DFT results

[SevenNet-0 (machine-learned potential)] Ti4FeAu3 (P4/mmm), -1.5% biaxial strain in the (110) plane: energy relative to the unstrained structure = 3.006 meV per atom, ⟨σ∥⟩ (tension positive) = -2.039 GPa
[r2SCAN+rVV10] Bi4SSeTe4 (R3m), -1% uniaxial strain along [11-20]: energy relative to the unstrained structure = 0.602 meV per atom, stress along the uniaxial loading direction (positive for tension) = -0.588 GPa
[r²SCAN] In6N4PAs (#156), +2% (0001) biaxial strain (remark: doubtful): energy relative to the unstrained structure = 7.129 meV per atom
[MACE-MPA-0 (machine-learned potential)] V5CoSi2 (P-4m2), +3.6% uniaxial strain along [110]: energy relative to the unstrained structure = 11.78 meV per atom, stress along the uniaxial loading direction (positive for tension) = 8.367 GPa